{"compound": "a-GaZnO (Ga:Zn = 1:5)", "system": "interstitial H (charge 0; with a neutral H atom or a hole on O)", "method": "HSE06 on r2SCAN geometries", "remark": "not checked against measurements; a learned potential made the glass; such forms are almost never the stable ones; some sites aren't minima in HSE06; some sites ionize in HSE06", "square root of the second central moment of the full In, Ga and H EPR hyperfine pattern (mean over 9 sites) [mT]": 11.8, "minimum standard deviation of the full EPR spectrum due to In, Ga and H hyperfine coupling among 9 sites [mT]": 8.2, "total In, Ga and H hyperfine broadening of the ESR signal (1σ), highest of 9 sites [mT]": 14.8, "1σ spread over 9 sites in the rms width of the full EPR spectrum due to In, Ga and H hyperfine splittings [mT]": 2.4}
{"compound": "Si2ON2", "space_group": "Cmc21", "system": "Cl on N's site", "method": "DD-RSH-CAM", "remark": "the host's gap may be too wide", "(0/+2) defect level above the top of the valence band [eV]": 3.79, "(0/+2) defect level below the bottom of the conduction band [eV]": 4.32}
{"compound": "a-Al2O3 between ruthenium (0001) contacts", "system": "O atom (bonded to 4 Al at 1.91 to 1.98 Å; 4.7 Å into the amorphous Al2O3 from the electrode's outer plane) in a stack", "method": "LAK ΔSCF on r2SCAN geometries", "remark": "atoms' shifts narrowly missed their lab check; one small model of the interface; the stack has a lower, rebuilt form; the shift's zero is unsure by a few tenths of an eV", "O 1s peak shift toward higher binding energy from the average position in a-Al2O3 at 3 to 5.5 Å from the metal surface [eV]": 0.39}
{"compound": "ScAl3", "space_group": "Pm-3m, No. 221", "system": "Mg substituting for Al at the (111) superlattice intrinsic stacking fault (SISF), R = 1/3[-1-12]", "method": "RPBE on r2SCAN geometries", "remark": "not checked against measurements", "E_seg at the site nearest the fault plane, negative for binding [eV]": 0.003, "ΔE_seg (most favorable site near the fault, negative = segregation favored) [eV]": -0.009}
{"compound": "Cu at the Mo/β-Si3N4 coincidence phase boundary, (110) plane of Mo against (0001) plane of β-Si3N4", "system": "A = 1.05 nm² per solute, coincidence lattice of 15:2 surface meshes, azimuthal rotation 19.5°, Si3N4 strained by 3.6% and 1.5%", "method": "RPBE", "remark": "the same calculation in r2SCAN missed its lab check; an idealized interface, with no sites tried inside the Si3N4; the fracture surfaces are metastable; includes a transfer of charge that parted faces wouldn't have", "Rice-Wang ΔW_sep per solute, solute retained on the cleaved Si3N4 surface (< 0 embrittling) [eV]": -0.29}
{"compound": "gas-phase dissociative electron attachment e⁻ + GaMe(hfac) → Ga(hfac) + CH3⁻", "system": "hfac: hexafluoroacetylacetonato", "method": "r2SCAN-D4//ωB97X-D3(BJ)", "remark": "not checked against measurements", "minimum energy thermochemically required for the reaction at 0 K [eV]": 1.52}
{"compound": "Al0.75Sc0.25N, layered hexagonal, buckling suppressed by constraint, In dopant on 4.17% of cation sites", "system": "no applied stress, one SQS realization with cell contents Al34Sc12In2N48", "method": "r2SCAN+rVV10", "volume per cation [Å3]": 21.62, "c/a ratio": 1.258}
{"compound": "elementary step Rh(CO)* + * → Rh* + CO* on Rh(111)", "method": "r2SCAN+rVV10//rev-vdW-DF2", "remark": "this method puts whole depositions too far uphill; the slab's lower magnetic state isn't used", "ΔE of reaction with adsorbates at infinite separation [eV]": 0.17}
{"compound": "gas-phase oxidative addition Pt(acac)2 + HCl → PtH(acac)2Cl", "system": "acac: acetylacetonate", "method": "ωB97X-D3(BJ)", "remark": "a species has a lower, rearranged form", "distance in the product between the formerly bonded Cl and H atoms [Å]": 2.70, "Mayer bond index for the cleaved Cl-H bond in the product": 0.00, "r(Pt–Cl) for the bond formed in the product [Å]": 2.27, "Mayer bond order of the new Pt-Cl bond in the product": 0.88, "r(Pt–H) for the bond formed in the product [Å]": 1.53, "Mayer bond order of the new Pt-H bond in the product": 0.91}
{"compound": "In-Ga-Zn oxide (amorphous, 4:1:1 metal atomic ratio)", "system": "In atom (bonded to 5 O; 3.57 Å from the defect) at interstitial H (charge -1; as H on metal; nearest metals In at 1.8 Å, In at 2.0 Å, In at 2.4 Å, In at 3.2 Å and In at 3.6 Å)", "method": "r2SCAN", "remark": "not checked against measurements; a learned potential made the glass; the structure isn't a minimum in HSE06; usually not the lowest form at this charge; includes a lasting rearrangement of the glass; without the cell's charged background, about 0.2 eV higher per unit of positive charge; with the core hole its sign may differ", "In 1s BE shift (initial state only) vs. mean In BE of the defect-free film [eV]": -0.18, "initial-state In 1s core-level binding energy shift relative to the same atom in the defect-free structure [eV]": -0.04}
{"compound": "gaseous SnCl3(OMe)", "system": "name: trichloro(methoxo)tin", "method": "ωB97X-D3(BJ)", "maximum bond angle θ(Cl-Sn-O) [deg]": 110}
{"compound": "SiO2(101) (α-cristobalite, single SiOH: 4.9 nm⁻²)", "system": "surface O atom (bonded to Si, and to Si of the adsorbate; 0.1 Å above the adsorbate-free surface's top heavy atom) beside the adsorbed product of the step O-SiH2(NEt2)* + N2O → O-SiH(NEt2)(OH)* + N2 (earlier: SiH2(NEt2)2 binds at O-H and loses NEt2 as HNEt2), adsorbed at a surface density of 0.61 × 10¹⁴ per cm²", "method": "r2SCAN ΔSCF on r2SCAN+rVV10 geometries", "remark": "its lab check passed, but had no case like this; the product may have lower forms", "O 1s core ionization energy (relative to the vacuum level of the surface with no adsorbate, calibrated using one experimental peak) [eV]": 537.86, "XPS chemical shift of O 1s from the substrate component [eV]": -0.11, "initial-state O 1s chemical shift referenced to the substrate signal [eV]": -0.12, "O 1s final-state shift vs. the substrate line [eV]": 0.01}